Simulation summary

monoclinic HfO2 (space group P21/c), Zr on Hf's site next to interstitial N, charge 0, spin 1/2, about C1 symmetry, nucleus: Hf with 7 O at 2.07 to 2.29 Å and 1 N at 2.21 Å, 2.21 Å from the atom with the most spin
functional: r²SCAN on HSE06 geometries
remark: this charge is never the stable one
net spin on the atom (in its Voronoi cell): -0.009 electrons